Calculated properties

crystal	symmetry	system	method	remark	result
β-PbF₂(111) slab	-	reaction Pb* + F* + Hacac(g) → Pb(acac)* + HF(g) at a top Pb atom (originally bonded to 7 F), surface area of 1.35 nm² per cell	ωB97M-V//r2SCAN+rVV10	not checked against measurements	reaction energy of the ligand's uptake -0.18 eV
pristine Ru(0001)	-	HfCl4 adsorbed on a full inhibitor layer of pentanenitrile (bound by BuCN → C5H8N* + ½ H2; 2.5 per nm²), surface cell area 1.57 nm², p = 10 Pa	transition-state theory on optB88-vdW//r2SCAN+rVV10	not checked against measurements; the inhibitors move aside, over an unknown barrier; with estimated vibrations	log10 of the equilibrium fractional coverage by the intact molecule, ignoring reactions (250 °C) 0.0
gaseous RhFCl⁺	-	triplet, cation of: chlorofluororhodium	B2GP-PLYP-D3(BJ)//ωB97X-D3(BJ)	the singlet is spin-contaminated, so the true gap is probably about twice this; a ground state's spin is unsure	electronic energy of the singlet relative to the triplet 0.34 eV
amorphous In₂O₃	-	In atom (bonded to 4 O; to 5 O without the defect; 2.62 Å from the defect) at an O vacancy (charge +2; the missing O was bonded to 3 In; nearest metals In at 2.4 Å, In at 2.6 Å, In at 2.8 Å, In at 3.8 Å and In at 3.9 Å)	r2SCAN	not checked against measurements; a learned potential made the glass; without the cell's charged background, about 0.2 eV higher per unit of positive charge; with the core hole its sign may differ	initial-state In 1s binding-energy shift (relative to its element's mean in the defect-free film) 0.53 eV; initial-state In 1s binding-energy shift (relative to the same atom without the defect) 0.43 eV
amorphous oxide with a metal composition of In:Ga:Zn = 3:2:1	-	O atom (bonded to 1 In, 2 Ga and 1 Zn at 1.91 to 2.12 Å), quenched structure 1, no defects	LAK on r2SCAN geometries	such values missed their lab check; a learned potential made the glass	quadrupole coupling C_Q of ¹⁷O 2.46 MHz
isolated Cl⁰–Cs⁰ atom pair	-	head-on impact, CM-frame energies, lowest electronic state obtained	scalar-relativistic PBE0	not checked against measurements	distance of closest approach (at 1 eV) 2.024 Å; distance of closest approach (at 3 eV) 1.937 Å; distance of closest approach (at 10 eV) 1.741 Å; distance of closest approach (at 30 eV) 1.473 Å; distance of closest approach (at 100 eV) 1.157 Å; distance of closest approach (at 300 eV) 0.860 Å
bare TiSi₂(001) in the C54 phase	-	tetrakis(dimethylamido)hafnium adsorbed on a full inhibitor layer of acetylacetone (enol) (bound by Hacac → C5H7O2* + H*; 2.6 per nm²), A = 1.57 nm² per cell	r2SCAN+rVV10	not checked against measurements; the slab has a lower form	molecular adsorption energy (negative if bound) -0.61 eV
SiGe (space group F-43m) doped with Sn to 1.5×10²¹ cm⁻³ (6.25% substitution of Ge)	-	long-range-ordered alloy, regularly spaced neutral dopants, constrained to the pristine r2SCAN cell, no SO coupling	LAK on r2SCAN geometries	not checked against measurements	energy of the conduction valley at L relative to the band edge (undoped host) 0.450 eV; change on doping in the energy of the conduction valley at L relative to the band edge 0.051 eV
gas-phase reaction Ir(C5Me5)(cod) → Ir(cod) + C5Me5	-	cod: 1,5-cyclooctadiene	ωB97M-V//PBE0-D3(BJ)	not checked against measurements	bond dissociation enthalpy at 298 K 485.6 kJ/mol; Gibbs energy of reaction at 298 K and 1 bar 415 kJ/mol; Gibbs energy of reaction at 500 K and 1 bar 368 kJ/mol; Gibbs energy of reaction at 700 K and 1 bar 320 kJ/mol
aqueous cleavage of the Si-O bond of SiH(SiH3)2-OH (a cluster model of silicon) by HF2⁻	-	microsolvated by 3 extra waters, 1 mol/L etchant, associative route	PBE0-D3(BJ)/SMD//B3LYP-D4	this method missed its lab check	Gibbs energy barrier at 25 °C (largest rise from the reactants or any minimum reached first) 56.3 kJ/mol; log10 of the Eyring rate per bond in s⁻¹ (25 °C, 1 mol/L of etchant) 2.9
low-density a-InGaZnO₄ (ρ = 4.75 g/cm³)	-	O atom (bonded to 1 In and 2 Ga; 2.72 Å from the defect) at an O vacancy holding one H (charge -1; as H on metal; the missing O was bonded to 2 Ga and 1 Zn; nearest metals Zn at 1.7 Å, Ga at 1.7 Å, Ga at 2.9 Å, Ga at 3.5 Å and In at 3.8 Å)	LAK on r2SCAN geometries	such values missed their lab check; a learned potential made the glass; metals trap two of the electrons, and in HSE06 such forms are almost never as stable as charge +1	quadrupole coupling C_Q of ¹⁷O 4.60 MHz
magnesium monoxide (MgO)	Fm3̄m	point defect P_O, charge state -1, free-carrier scattering neglected, defect concentration 1 × 10²⁰ cm⁻³	PBEsol (partly with r2SCAN force constants) + T-matrix and Boltzmann transport	the same calculation in r2SCAN missed its lab check on dopants that give free carriers; the defect's scattering is probably a little low	reduction of the lattice thermal conductivity at 300 K 30 %; added thermal resistivity at 300 K 7.9 m K/kW
Cl-terminated Si(001)-(2×1) stepped surface whose SB step edges are rebonded	-	reaction Ge2H6(g) + Cl* → GeH3* + GeH3Cl(g) (exchange with a surface group; the two bonds swap partners) at a surface Si atom that is rebonded to a step, A = 4.73 nm² per surface cell	RPBE//r2SCAN+rVV10	not checked against measurements	activation barrier (from the adsorbed state) 2.68 eV; transition-state energy (relative to the separated reactants) 2.97 eV; overall barrier (largest rise from any state to a later one, desorption included) 2.97 eV
amorphous oxide with a metal composition of In:Ga:Zn = 1:3:2	-	O atom (bonded to 2 Ga and 1 Zn; 3.49 Å from the defect) at interstitial H (charge +1; as a hydroxyl; nearest metals Zn at 2.5 Å, In at 2.5 Å, Ga at 2.5 Å, Zn at 2.6 Å and In at 2.7 Å)	HSE06 on r2SCAN geometries	such values missed their lab check; a learned potential made the glass	quadrupole coupling C_Q of ¹⁷O 3.63 MHz
the reaction SiF2N(CH3)2* → SiFN(CH3)2* + F* on Si-terminated NiSi2(111)	-	-	r2SCAN+rVV10//rev-vdW-DF2	not checked against measurements	reaction energy (each species adsorbed separately) -0.04 eV
gaseous MoO2Me	-	name: methyldioxomolybdenum	B2GP-PLYP-D3(BJ)//ωB97X-D3(BJ)	not checked against measurements; a ground state's spin is unsure; spin-contaminated	anion vertical detachment energy 2.42 eV
As-substituted 2H-MoSe₂ (P63/mmc, 1% of Se replaced, N_As = 3.2×10²⁰ cm⁻³)	-	non-SOC calculation, bulk layered phase, ordered array of charge-neutral dopants, undoped lattice constants from r2SCAN+rVV10	r2SCAN on r2SCAN+rVV10 geometries	not checked against measurements	Fermi level below the valence band edge 0.157 eV; Fermi level below the conduction band edge 1.127 eV
adsorbed HI on Mo(110)	-	-	detailed balance with unit sticking on RPBE//rev-vdW-DF2	the same calculation in rev-vdW-DF2 missed its lab check on binding energies; some starts fell apart, so it may be short-lived	log10 of the desorption rate constant in s⁻¹ (200 °C) 12.1; log10 of the desorption rate constant in s⁻¹ (300 °C) 12.6; log10 of the desorption rate constant in s⁻¹ (400 °C) 12.9
fluorinated monoclinic ZrO2(-111), with 18.0 F per nm²	-	reaction Zr* + F* + HI(g) → ZrI* + HF(g) at a top Zr atom (originally bonded to already come out onto the surface, 6.4 Å from its site, and has 6 F), in a rebuilt form of the surface, 1.33 nm² cell	HSE06-D3(BJ)//r2SCAN+rVV10	not checked against measurements; the surface has many rebuilt forms, and lower ones may exist; the surface is metastable, as it has a lower form	reaction energy of the ligand's uptake 0.17 eV
isolated Zr⁰–Xe⁰ atom pair	-	lowest state found, referenced to the free atoms	scalar-relativistic LDA	not checked against measurements	interaction energy (1.4 Å apart) 62.14 eV; interaction energy (1.5 Å apart) 42.78 eV; interaction energy (1.6 Å apart) 29.51 eV; interaction energy (1.8 Å apart) 14.00 eV; interaction energy (2 Å apart) 6.263 eV; interaction energy (2.2 Å apart) 2.568 eV
baddeleyite-type hafnium dioxide	-	vacancy on the O sublattice, 4-fold coordinated O site, charge state 0, defect density 1e20 cm^-3, isotropic average	r2SCAN + T-matrix and Boltzmann transport	this method missed its lab check; the host's anharmonic force constants fit less well than usual; a lower structure may have been missed; this charge state may not be the stable one	reduction of the lattice thermal conductivity at 300 K 5.7 %; added thermal resistivity at 300 K 4.7 m K/kW
gas-phase dissociative ionization e⁻ + MoCl4(OtBu) → MoCl3(OtBu) + Cl⁺ + 2 e⁻	-	-	B2GP-PLYP-D3(BJ)//ωB97X-D3(BJ)	not checked against measurements	thermochemical threshold energy at 0 K 15.48 eV
Ti(CH₃)_ads → Ti(CH₂)_ads + H_ads on aluminum-terminated Al₃Ti(110)	-	-	rev-vdW-DF2	this method puts whole depositions too far uphill; the program warned about an electronic state	reaction energy (each species adsorbed separately) 0.15 eV
the gas-phase dissociative ionization e⁻ + AlMe2(NCO) → AlMe2 + NCO⁺ + 2 e⁻	-	-	ωB97M-V//ωB97X-D3(BJ)	not checked against measurements	thermochemical threshold energy at 0 K 17.19 eV
clean GaAs(111)A-(2×2) surface	-	reaction CBr4(g) → CBr3* + Br* (dissociative adsorption; CBr3 goes to the As atom and Br to the Ga atom) at two bonded surface atoms (bare Ga and bare As), A = 1.66 nm² per surface cell	rev-vdW-DF2//r2SCAN+rVV10	r2SCAN+rVV10 missed its lab check on barriers	activation barrier (from the adsorbed state) 0.21 eV; transition-state energy (relative to the separated reactants) -0.32 eV; overall barrier (largest rise from any state to a later one) 0.21 eV
polar orthorhombic (Pca21) HfO2 with Ti on 6.25% of the cation sites	-	(001) film at -3% biaxial strain, one quasi-random Hf30Ti2O64 cell, uniform polarization reversal with oxygen crossing the cation planes, through Pbcm	r2SCAN	the same calculation in r2SCAN+rVV10 missed its lab check; real films switch at far lower fields	intrinsic coercive field from the path's steepest slope (forward) 18.6 MV/cm; intrinsic coercive field from the path's steepest slope (backward) 18.5 MV/cm
amorphous In-Ga-Zn oxide (In:Ga:Zn = 10:1:1)	-	In atom (bonded to 6 O at 2.11 to 2.30 Å) (the lower in coupling of 2 such), defect-free, quenched sample 3	r2SCAN with semicore states	such values missed their lab check, which had only other elements; a learned potential made the glass	quadrupole coupling C_Q of ¹¹⁵In 141 MHz
gas-phase reaction TaCl4(NiPr2) → TaCl4 + NiPr2	-	-	CCSD(T)//PBE0-D3(BJ)	not checked against measurements	bond dissociation enthalpy at 298 K 318.6 kJ/mol
gallium zinc oxide (amorphous, 1 Ga per 5 Zn)	-	O atom (neighbours Zn at 1.86 Å (which has 4 O), Zn at 1.90 Å (4 O), Zn at 1.93 Å (4 O); 2.78 Å from the defect) at an O vacancy holding one H (charge -1; as H on metal; the missing O was bonded to 4 Zn; nearest metals Zn at 1.8 Å, Zn at 1.8 Å, Zn at 2.2 Å, Zn at 2.7 Å and Zn at 3.3 Å)	HSE06 on r2SCAN geometries	such values missed their lab check; a learned potential made the glass; metals trap two of the electrons, and in HSE06 such forms are almost never as stable as charge +1	quadrupole coupling C_Q of ¹⁷O 4.22 MHz; field-gradient asymmetry η 0.43
RuAl(110) with 1.0 F per nm² on its terrace	-	etch step *AlF + *F → AlF2(g) (the Al is an adatom, and takes F from the terrace), surface area of 1.00 nm² per cell	rev-vdW-DF2//r2SCAN+rVV10	not checked against measurements; its electronic state is in doubt; r2SCAN+rVV10's magnetism here may be an artefact	reaction energy (to the adsorbed products, before desorption) -0.46 eV
polar Pca2₁ ZrO₂ containing Nd on 6.25% of cation sites together with compensating O-site vacancies on 1.56% of O sites	-	zero pressure, one Zr₃₀Nd₂O₆₃ SQS	r2SCAN+rVV10	-	mean Born effective charge of Nd 4.18 e; mean Born effective charge of Zr 5.35 e; mean Born effective charge of O -2.68 e
CH₃OH_ads → CH₂OH_ads + H_ads on silicon-terminated TaSi₂(101̄2)	-	-	RPBE//rev-vdW-DF2	not checked against measurements	reaction energy (each species adsorbed separately) -0.01 eV